First-principles data

| Compound | Case | Theory | Remark | Result |
|---|---|---|---|---|
| H interstitial defect in the vicinity of the orthorhombic HfO2(100)/a-SiO2 interface | z = 1.5 Å into a-SiO2 (z = 0 at interface 2), nearest bonded atoms 1 O at q = +1, 1 Hf and 1 Si at q = -1 | DFT-HSE06 | one site in one model; one charge is only metastable; the H stays a proton, with its electrons on the stack's own atoms; this method missed its lab check; includes rebonding | vertical 0 → +1 transition level above the valence band maximum of orthorhombic HfO2 1.71 eV; relaxation energy after the vertical transition from charge 0 to +1 4.51 eV; ΔQ = (Σ mi ΔR_i²)^½ between charge states +1 and 0 7.3 amu^½ Å |
| O vacancy close to the o-HfO2(100)/a-Al2O3 heterointerface | 0.1 Å from interface 2 on the o-HfO2 side, site with 1 Al and 2 Hf neighbours | DFT-HSE06 | one site in one model; a metastable level; this method missed its lab check; includes rebonding | vertical +1 → 0 transition level above the valence band maximum of orthorhombic HfO2 5.60 eV; relaxation energy after the vertical transition from charge +1 to 0 1.71 eV; vertical 0 → +1 transition level above the valence band maximum of orthorhombic HfO2 2.26 eV; relaxation energy after the vertical transition from charge 0 to +1 1.63 eV; ΔQ = (Σ mi ΔR_i²)^½ between charge states +1 and 0 7.9 amu^½ Å |